First-principles data

InGaZnO4 (amorphous, 6.9 surface OH per nm²), surface Ga atom (bonded to 3 O, and to N of the adsorbate; 1.2 Å below the adsorbate-free surface's top heavy atom) beside the adsorbed product of the step O-Zr(NEtMe)3* + H2O → O-Zr(NEtMe)2(OH)* + HNEtMe (earlier: Zr(NEtMe)4 binds at O-H and loses NEtMe as HNEtMe), surface concentration Γ = 0.86 nm⁻² / HSE06 ΔSCF on r2SCAN+rVV10 geometries (remark: its lab check passed, but had no case like this; one small patch, and a learned potential made the glass; the surface is metastable, as it has a lower form; the product may have lower forms) / Ga 2p3/2 binding energy shift relative to the substrate peak: 0.34 eV
hydroxyl-covered wurtzite-type ZnO(0001) bearing 5.6 bridge-bonded OH groups per square nanometer, Ga atom (in C2H6GaO; bonded to O and C, and to 2 O of the surface) of the adsorbed product of the step O-GaEt2* + H2O → O-GaEt(OH)* + C2H6 (earlier: GaEt3 binds at O-H and loses Et as C2H6), surface concentration Γ = 0.92 nm⁻² / PBEsol ΔSCF on r2SCAN+rVV10 geometries (remark: not checked against measurements; the slab has an unscreened polarization field; the product may have lower forms) / core-level Ga 2p3/2 binding-energy shift (relative to Ga bonded to 3 C in gaseous GaEt3): -2.59 eV
clean (10-10)-oriented GaN surface, surface Ga atom (bonded to 3 N, and to O of the adsorbate; 0.1 Å below the adsorbate-free surface's top heavy atom) beside reacted acetic acid (split into C2H3O2 (on Ga) and H (on N)), surface concentration Γ = 1.01 nm⁻² / r2SCAN ΔSCF on r2SCAN+rVV10 geometries (remark: its lab check passed, but had no case like this; other products may be lower) / Ga 2p3/2 binding energy shift relative to the substrate peak: 0.85 eV / Ga 2p3/2 core-level shift excluding final-state screening, relative to the same line of the substrate: 0.50 eV / final-state contribution to the Ga 2p3/2 core-level shift relative to the substrate peak: 0.35 eV
bare GaSb(110), surface Ga atom (bonded to 3 Sb; 0.8 Å below the surface's top heavy atom; one of 6 alike) / r2SCAN ΔSCF on r2SCAN+rVV10 geometries (remark: the substrate's Ga line converged slowly; less sure, as electrons probably drifted into a level that the hole pulls down) / Ga 2p3/2 binding energy shift relative to the substrate peak: 0.27 eV / final-state contribution to the Ga 2p3/2 core-level shift relative to the substrate peak: 0.12 eV
hydroxylated α-cristobalite SiO2(101) (single silanols, 4.9 OH/nm²), Ga atom (bonded to 3 N, and to O of the surface) of intact adsorbed Ga(NMe2)3, surface concentration Γ = 0.61 nm⁻² / PBEsol ΔSCF on r2SCAN+rVV10 geometries (remark: not checked against measurements; at best metastable, as a reacted form is lower) / core-level Ga 2p3/2 binding-energy shift (relative to Ga bonded to 3 N in gaseous Ga(NMe2)3): 0.55 eV
β-phase Ga2O3 (010) facet with a hydroxyl layer of 5.8 terminally bound and 5.8 bridge-bonded OH per nm², surface Ga atom (bonded to 5 O, and to O of the adsorbate; 1.8 Å below the adsorbate-free surface's top heavy atom) beside the adsorbed product of the step O-H* + MoO2Cl2 → O-MoO2Cl* + HCl, surface concentration Γ = 0.73 nm⁻² / HSE06 ΔSCF on r2SCAN+rVV10 geometries (remark: its lab check passed, but had no case like this; the product may have lower forms) / Ga 2p3/2 binding energy shift relative to the substrate peak: 0.02 eV
clean Mo(110) surface, Ga atom (in C4H10Ga; bonded to 2 C, and to 4 Mo of the surface) of reacted GaEt3 (split into C4H10Ga (on Mo) and C2H5 (on Mo)), surface concentration Γ = 0.89 nm⁻² / PBEsol ΔSCF on r2SCAN+rVV10 geometries (remark: not checked against measurements; other products may be lower) / core-level Ga 2p3/2 binding-energy shift (relative to Ga bonded to 3 C in gaseous GaEt3, after adding the adsorbate-free surface's work function): -1.92 eV
clean (001)-oriented C54 TiSi2 surface, Ga atom (bonded to 3 C, and to Si and Ti of the surface) of intact adsorbed GaMe3, surface concentration Γ = 0.64 nm⁻² / PBEsol ΔSCF on r2SCAN+rVV10 geometries (remark: not checked against measurements; the thin slab distorts; the surface is metastable, as it has a lower form; at best metastable, as a reacted form is lower) / core-level Ga 2p3/2 binding-energy shift (relative to Ga bonded to 3 C in gaseous GaMe3, after adding the adsorbate-free surface's work function): -3.00 eV
Al2O3(0001) (α phase, clean surface), Ga atom (in C4H10Ga; bonded to 2 C, and to 2 O of the surface) of reacted GaEt3 (split into C4H10Ga (on Al and O) and C2H5 (on Al)), surface concentration Γ = 0.73 nm⁻² / r2SCAN ΔSCF on r2SCAN+rVV10 geometries (remark: not checked against measurements; other products may be lower) / core-level Ga 2p3/2 binding-energy shift (relative to Ga bonded to 3 C in gaseous GaEt3): 0.30 eV / initial-state part of the Ga 2p3/2 shift (relative to Ga bonded to 3 C in gaseous GaEt3): 1.02 eV / final-state (screening) part of the Ga 2p3/2 shift (relative to Ga bonded to 3 C in gaseous GaEt3): -0.72 eV
clean (110)-oriented GaAs surface, surface Ga atom (bonded to 3 As, and to N of the adsorbate; 0.1 Å below the adsorbate-free surface's top heavy atom; one of 2 alike) beside the adsorbed product of the step Hf(NMe2)4 → Hf(NMe2)3* + NMe2*, surface concentration Γ = 0.74 nm⁻² / HSE06 ΔSCF on r2SCAN+rVV10 geometries (remark: its lab check passed, but had no case like this; the product may have lower forms) / Ga 2p3/2 binding energy shift relative to the substrate peak: -0.22 eV
HfO2 (amorphous, 6.7 surface OH per nm²), Ga atom (bonded to 3 C, and to O of the surface) of intact adsorbed GaEt3, surface concentration Γ = 0.84 nm⁻² / HSE06 ΔSCF on r2SCAN+rVV10 geometries (remark: not checked against measurements; one small patch, and a learned potential made the glass) / core-level Ga 2p3/2 binding-energy shift (relative to Ga bonded to 3 C in gaseous GaEt3): -2.46 eV
clean (110)-oriented RuAl surface, Ga atom (bonded to 3 C, and to 2 Ru and Al of the surface) of intact adsorbed GaMe3, surface concentration Γ = 1.00 nm⁻² / r2SCAN ΔSCF on r2SCAN+rVV10 geometries (remark: not checked against measurements; at best metastable, as a reacted form is lower) / core-level Ga 2p3/2 binding-energy shift (relative to Ga bonded to 3 C in gaseous GaMe3, after adding the adsorbate-free surface's work function): -2.24 eV / initial-state part of the Ga 2p3/2 shift (relative to Ga bonded to 3 C in gaseous GaMe3, after adding the adsorbate-free surface's work function): 0.60 eV / final-state (screening) part of the Ga 2p3/2 shift (relative to Ga bonded to 3 C in gaseous GaMe3, after adding the adsorbate-free surface's work function): -2.84 eV
clean (110)-oriented GaP surface, surface Ga atom (bonded to 3 P; 0.6 Å below the surface's top heavy atom; one of 6 alike) / r2SCAN ΔSCF on r2SCAN+rVV10 geometries / Ga 2p3/2 binding energy shift relative to the substrate peak: 0.30 eV / Ga 2p3/2 core-level shift excluding final-state screening, relative to the same line of the substrate: 0.15 eV / final-state contribution to the Ga 2p3/2 core-level shift relative to the substrate peak: 0.15 eV